DFT results

* Ga2Al3N5 [C2/m], (010) surface, 8.2 Å film: r2SCAN+D3(BJ)-ATM E$_{surf}$ 1.56 J/m²
* Ru2NiAl2 [I4mm], (110) surface, 6.2 Å film: HSE12 (remark: doubtful: it includes the strain energy of another functional's geometry) E$_{surf}$ 2.13 J/m²
* CuPd$_{2}$Sc [I4/mmm, No. 139], (100) face, film thickness 10.1 Å: r2SCAN+SOC E$_{surf}$ 1.72 J/m²
* Al$_{2}$Ga$_{3}$InAs$_{6}$ [C2, No. 5], (100) face, film thickness 6.1 Å: PBEsol E$_{surf}$ 0.77 J/m²
* TiAg$_{2}$MgS$_{4}$ [I$\bar{4}$, No. 82], (100) face, film thickness 11.3 Å: r2SCAN E$_{surf}$ 0.54 J/m²
* TiIr5 [Cmmm], (100) surface, 7.6 Å film: HSE06 (remark: doubtful: it includes the strain energy of another functional's geometry) E$_{surf}$ 3.43 J/m²
* Pd2Te [I4/mmm], (001) surface, 16.5 Å film: PBEsol E$_{surf}$ 1.37 J/m²
* Rb2PdO2 [Cmc21], (010) surface, 5.6 Å film: WC (remark: doubtful: it includes the strain energy of another functional's geometry) E$_{surf}$ 0.41 J/m²
* Al$_{5}$Ni$_{3}$Pt$_{2}$ [P4/mmm, No. 123], (110) face, film thickness 8.3 Å: PBEsol E$_{surf}$ 1.52 J/m²
* Ga$_{2}$Ca$_{2}$Sr [I4/mmm, No. 139], (100) face, film thickness 9.7 Å: r2SCAN+SOC (remark: doubtful: it includes the strain energy of another functional's geometry) E$_{surf}$ 0.54 J/m²
* Hg$_{2}$CdSe$_{3}$ [Cc, No. 9], (010) face, film thickness 6.5 Å: HISS (remark: doubtful: it includes the strain energy of another functional's geometry) E$_{surf}$ 0.30 J/m²
* copper indium telluride (CuInTe$_{2}$) [Pmn2$_{1}$, No. 31], (100) face, film thickness 8.8 Å: HSE06 (remark: doubtful: it includes the strain energy of another functional's geometry) E$_{surf}$ 0.25 J/m²
* Al$_{5}$Cu$_{3}$ [C2/m, No. 12], (100) face, film thickness 9.2 Å: PBEsol E$_{surf}$ 1.17 J/m²
* SnScSr [P4/nmm, No. 129], (100) face, film thickness 7.2 Å: r2SCAN+SOC (remark: doubtful: it includes the strain energy of another functional's geometry) E$_{surf}$ 0.91 J/m²
* Zn$_{2}$IrTa [F$\bar{4}$3m, No. 216], (110) face, film thickness 8.7 Å: PBEsol E$_{surf}$ 2.08 J/m²
* PtNi3Cu2Al4 [P3m1], (11-20) surface, 6.0 Å film: LDA (remark: doubtful: it includes the strain energy of another functional's geometry) E$_{surf}$ 1.97 J/m²
* BiPd$_{4}$As$_{3}$ [Imm2, No. 44], (010) face, film thickness 12.0 Å: PBEsol E$_{surf}$ 1.16 J/m²
* FeNiSe4 [P21/c], (001) surface, 11.5 Å film: HSE06 (remark: doubtful: it includes the strain energy of another functional's geometry) E$_{surf}$ 0.46 J/m²
* Sr2La4Sn3O2 [I4/mmm], (101) surface, 9.7 Å film: MACE-MPA-0 (machine-learned potential) E$_{surf}$ 0.67 J/m²
* ilmenite zinc metastannate, (10$\bar{1}$1) face, film thickness 8.7 Å: rigid-ion Morse (force field) E$_{surf}$ 2.50 J/m²
* AlInSc [P$\bar{6}$m2, No. 187], (11$\bar{2}$0) face, film thickness 13.9 Å: WC (remark: doubtful: it includes the strain energy of another functional's geometry) E$_{surf}$ 1.01 J/m²
* CoLaBN [P4/nmm, No. 129], (100) face, film thickness 9.2 Å: HSEsol+SOC (remark: doubtful: it includes the strain energy of another functional's geometry) E$_{surf}$ 2.11 J/m²
* InNa$_{4}$Br$_{5}$ [I4/m, No. 87], (100) face, film thickness 4.8 Å: HSE06 E$_{surf}$ 0.17 J/m²
* CoMoNbTi [Imm2, No. 44], (010) face, film thickness 8.5 Å: PBEsol E$_{surf}$ 2.42 J/m²
* Co2Cu5 [Immm], (100) surface, 3.7 Å film: MEAM (force field) E$_{surf}$ 1.53 J/m²
* GaRuMg [I4mm, No. 107], (110) face, film thickness 11.2 Å: LDA (remark: doubtful: it includes the strain energy of another functional's geometry) E$_{surf}$ 1.71 J/m²
* In2Sn [C2/m], (110) surface, 8.4 Å film: PBEsol E$_{surf}$ 0.42 J/m²
* SnTaSe$_{2}$ [P$\bar{6}$m2, No. 187], (11$\bar{2}$0) face, film thickness 8.5 Å: MACE-MPA-0 (machine-learned potential) E$_{surf}$ 0.68 J/m²
* MnCaCsCl$_{6}$ [C2, No. 5], (100) face, film thickness 13.8 Å: HSE12 (remark: doubtful: it includes the strain energy of another functional's geometry) E$_{surf}$ 0.14 J/m²
* RhAsS [Pca2$_{1}$, No. 29], (010) face, film thickness 11.5 Å: HSE06 E$_{surf}$ 1.59 J/m²
* Sr$_{2}$TeH$_{2}$ [I4/mmm, No. 139], (100) face, film thickness 6.2 Å: PBEsol E$_{surf}$ 1.01 J/m²
* AlGaBAs$_{3}$ [Imm2, No. 44], (100) face, film thickness 9.4 Å: vdW-DF3-opt2 (remark: doubtful: it includes the strain energy of another functional's geometry) E$_{surf}$ 0.83 J/m²